Computed values

[DFT-r2SCAN] Co3 La1 Pd2 (space group No. 65), uniaxially strained by -3% along [010]: longest distance from Co to its first shell of neighbours = 2.660 Å, mean transverse strain = 1.215 %
[DFT-HSE06] CoSnCl5F (space group P1): longest distance from Co to its first shell of neighbours = 2.508 Å
[DFT-r2SCAN] Co1 Si1 (space group No. 62), biaxially strained by -1.2% in the (001) plane: longest distance from Co to its first shell of neighbours = 2.359 Å, strain normal to the (001) plane = 0.981 %
[DFT-r2SCAN] Ru2Co2Ni (space group P2/m), -1% biaxial strain in the (001) plane: longest distance from Co to its first shell of neighbours = 2.639 Å, strain normal to the (001) plane = 0.579 %
[DFT-PBEsol] Co1 Nb10 Rh1 (space group No. 12), biaxially strained by -3% in the (100) plane: longest distance from Co to its first shell of neighbours = 2.823 Å, strain normal to the (100) plane = 3.703 %
[DFT-r2SCAN] B4 Co2 La1 Ru2 Y1 (space group No. 21), uniaxially strained by +1.5% along [100]: longest distance from Co to its first shell of neighbours = 2.056 Å, mean transverse strain = -0.323 %
[DFT-r2SCAN] RuCoAl (space group Cmcm), +1.6% biaxial strain in the (001) plane: longest distance from Co to its first shell of neighbours = 2.999 Å, strain normal to the (001) plane = -0.925 %